Calculated properties

[r²SCAN] Cu2 Hf1 Se2 Te1 in C2/m: nearest-neighbour bond length d(Cu–Se) = 2.40 angstrom, nearest-neighbour bond length d(Hf–Se) = 2.54 angstrom, nearest-neighbour bond length d(Cu–Te) = 2.59 angstrom